Formula, Case, Method, Remark, Binding energy relative to the free atom (positive = bound) [eV]
single Mo adatom on α-cristobalite SiO2(101) with 4.9 Si-CH3 per nm², not reacted with the substrate, PBEsol, the same calculation in r2SCAN+rVV10 missed its lab check; rests on an intact structure that is metastable against reacting with the surface, 0.12
"a single W adatom on Si(111), with one H on each top Si atom", including any reaction with the surface, PBEsol, "the same calculation in r2SCAN+rVV10 missed its lab check; it reacts with the surface, and a lower structure may well be missing", 6.10